First-principles data

| Formula | Symmetry | Method | Interband ε2 (0.5 eV) | Interband ε2 (0.75 eV) | Interband ε2 (1 eV) | Interband ε2 (1.25 eV) | Interband ε2 (1.5 eV) | Interband ε2 (2 eV) |
|---|---|---|---|---|---|---|---|---|
| CoFe2GaN | P4/mmm, no. 123 | r²SCAN | 38 | 44 | 37 | 24 | 21 | 15 |